Computed values

rhombohedral TiNp₃Li₃S₈ (R3̄m) was studied in HSE06 hybrid DFT, where its calculated band gap equals 0.29 eV.

Within HSE06 hybrid DFT, CuSbF6 (R-3) is found to have a calculated least direct gap of 0.74 eV, a calculated band gap with spin-orbit coupling of 0.72 eV and a calculated least direct gap with spin-orbit coupling of 0.72 eV.

Within r2SCAN meta-GGA, hexagonal Sn₃BaO₄ (P6̄2c) is found to have an electrons per atom (filled shells, Ba 5p) of 5.9, a band centre from the valence band top (filled shells, Ba 5p) of -12.09 eV, an electrons per atom (filled shells, Sn 5s) of 1.5, a band centre from the valence band top (filled shells, Sn 5s) of -4.58 eV, an electrons per atom (filled shells, Sn 5p) of 1.4 and a band centre from the valence band top (filled shells, Sn 5p) of -2.91 eV.

triclinic NaLaS₂O₈ (P1̄) was studied in r2SCAN meta-GGA, where its bulk modulus equals 68 GPa.

tetragonal CoMn₄V₃ (P4/mmm) was studied in r2SCAN meta-GGA, where its states at the Fermi level per eV per atom of its element (V 3d) equals 0.60, its states at the Fermi level per eV per atom of its element (Mn 3d) equals 0.24 and its states at the Fermi level per eV per atom of its element (Co 3d) equals 0.48.

Within r2SCAN meta-GGA, trigonal W₂InRbO₈ (P3̄m1) is found to have a mean Bader basin volume (Rb) of 26.1 Å³, a mean Bader basin volume (In) of 11.3 Å³, a mean Bader basin volume (W) of 12.2 Å³ and a mean Bader basin volume (O) of 19.1 Å³.

Iridium-193 Mössbauer spectra of monoclinic CuIr₂Rh₆ (C2/m) was studied in r2SCAN meta-GGA, where its isomer shift against Ir metal (Ir) equals 0.63 mm/s.

Within r2SCAN meta-GGA, tetragonal NiAg₂Ba₂O₂Se₂ (I4/mmm) is found to have a mean Bader basin volume (Ag) of 19.4 Å³, a mean Bader basin volume (Ba) of 23.2 Å³, a mean Bader basin volume (Ni) of 11.6 Å³, a mean Bader basin volume (O) of 13.3 Å³ and a mean Bader basin volume (Se) of 27.3 Å³.

Within r²SCAN+U shifted to the HSE06 gap, rhombohedral RhCo₅O₈ (R3̄m) is found to have a refractive index at 589 nm (across c) of 2.51 and a refractive index at 589 nm (along c) of 2.58.

monoclinic Au₅Y₂F₂₁ (P2/c) was studied in HSE06 hybrid DFT, where its calculated least direct gap equals 4.16 eV, its calculated band gap with spin-orbit coupling equals 4.03 eV and its calculated least direct gap with spin-orbit coupling equals 4.08 eV.

Within r²SCAN+rVV10 shifted to the HSE06 gap, KBr2Cl (Cm) is found to have a refractive index at long wavelengths of 1.99, an electronic permittivity of 3.94, a refractive index at 589 nm of 2.11, a birefringence at long wavelengths of 0.996, a birefringence at 589 nm of 1.231 and an onset of direct absorption at 1 per μm of 3.49 eV.

monoclinic Au₂Cu₄Y₃ (C2/m) was studied in r2SCAN meta-GGA, where its calculated band gap with spin-orbit coupling equals 0.00 eV.